Computed values

Q: What does PBEsol give for a strontium atom occupying a zinc lattice site in wurtzite ZnO [P6_3mc] (neutral)?
A: The smallest eigenvalue of the on-site force-constant matrix of Sr is 10.5 eV/Å², the Sr self-force constant in the principal direction of intermediate stiffness is 12.2 eV/Å² and the on-site spring constant k_max of strontium in the direction of greatest stiffness is 12.2 eV/Å².